First-principles data

Crystal  Space group  Functional  Remark  Energy of mixing from Ca2OS and Cd2OS in the Pmmn structure [meV/atom]
CdCa₃O₂S₂  No. 25  GGA-PBEsol  doubtful: the cell and its end members may not have kept one structure  -22.86